Computed values

ceria (CeO2), uniaxially strained by +1% along [111] by LAK (remark: doubtful) => harmonic average of the effective mass of holes over crystal directions 1.506 m_e
O3-NaScO2 (R-3m, No. 166) by DFT-PBEsol => harmonic average of the effective mass of holes over crystal directions 0.970 m_e
tetragonal CdZnS2 (P-4m2, No. 115) by DFT (LDA) => harmonic average of the effective mass of holes over crystal directions 0.285 m_e
rocksalt calcium sulfide (Fm-3m, No. 225), uniaxially strained by +1% along [001] by PBEsol+D3 => harmonic average of the effective mass of holes over crystal directions 0.459 m_e